Within DFT (PBEsol), the band of the antisymmetric deformation of CH3 bonded to Si (4 modes per cell) at the reacting site after the step O-H* + SiMe3(NEt2) → O-SiMe2(NEt2)* + CH4 on SiO2(101) (α-cristobalite, 4.9 single silanols/nm²) (computational cell 1.6 nm² in area) (remark: such values missed their lab check in r2SCAN+rVV10; the product may have lower forms) is found to have a mean harmonic wavenumber weighted by IR intensity of 1384 cm-1.